DFT results

CuHg2Te3 (Imm2); r2SCAN; net spin moment: 0.00 μB/atom
Rh2Ni3 (No. 71); OFR2; net spin moment: 0.76 μB/atom